Computed values

| Compound | Case | Theory | Remark | Shortest Mo–Mo bond length [Å] | Largest bonded Mo–Mo distance [Å] | Surface–adsorbate Mo–S bond length [Å] |
|---|---|---|---|---|---|---|
| bare Mo(110) slab | surface Mo atom (bonded to 10 Mo, and to S of the adsorbate; level with the adsorbate-free surface's top heavy atom; one of 2 alike) beside reacted BuSH (split into C4H9S (on Mo) and H (on Mo)), coverage 0.89 × 10¹⁴ cm⁻² | r2SCAN+rVV10 | other products may be lower | 2.68 | 3.22 | 2.41 |